DFT results

We ran r²SCAN on trigonal AsCoNiO6 (space group P-31c) and found that its nearest neighbours (As–O) is 1.83 Å, its nearest neighbours (Co–O) is 1.84 Å and its nearest neighbours (Ni–O) is 2.02 Å.
When monoclinic C3Cr2Yb2 (space group C2/m) is calculated with r²SCAN, the nearest neighbours (Cr–C) is 1.85 Å and the nearest neighbours (Yb–C) is 2.45 Å.
When Ba5CrN5 (space group C2/m) is calculated with r²SCAN+rVV10, the nearest neighbours (Cr–N) is 1.74 Å and the nearest neighbours (Ba–N) is 2.60 Å.
We ran r²SCAN on α-BW and found that its nearest neighbours (B–B) is 1.89 Å and its nearest neighbours (W–B) is 2.32 Å.
When rhombohedral AtLaS (space group R-3m) is calculated with r²SCAN+rVV10, the nearest neighbours (La–S) is 2.83 Å and the nearest neighbours (La–At) is 3.47 Å.
When hexagonal CaNiO3 (space group P6_3mc) is calculated with r²SCAN, the nearest neighbours (Ni–O) is 1.84 Å and the nearest neighbours (Ca–O) is 2.41 Å.
When high quartz (O2Si) is calculated with r²SCAN, the nearest neighbours (Si–O) is 1.61 Å.
We ran r²SCAN on tetragonal Al2Cr2MnMo (space group P4mm) and found that its nearest neighbours (Cr–Cr) is 2.53 Å, its nearest neighbours (Mo–Mn) is 2.59 Å, its nearest neighbours (Mn–Al) is 2.61 Å and its nearest neighbours (Mo–Al) is 2.68 Å.
We ran r²SCAN+rVV10 on rock-salt BaTe (space group Fm-3m) and found that its nearest neighbours (Ba–Te) is 3.51 Å.
We ran r²SCAN+rVV10 on orthorhombic C8H6Br2CdN4 (space group Cmcm) and found that its nearest neighbours (C–H) is 1.08 Å, its nearest neighbours (C–N) is 1.33 Å, its nearest neighbours (N–N) is 1.33 Å, its nearest neighbours (C–C) is 1.39 Å, its nearest neighbours (Cd–N) is 2.36 Å and its nearest neighbours (Cd–Br) is 2.73 Å.
When triclinic CCe3I5 (space group P-1) is calculated with r²SCAN, the nearest neighbours (C–C) is 1.42 Å, the nearest neighbours (Ce–C) is 2.35 Å and the nearest neighbours (Ce–I) is 3.11 Å.
We ran r²SCAN+rVV10 on rhombohedral BaCuGeSr (space group R3m) and found that its nearest neighbours (Cu–Ge) is 2.51 Å, its nearest neighbours (Sr–Cu) is 3.20 Å and its nearest neighbours (Ba–Ge) is 3.32 Å.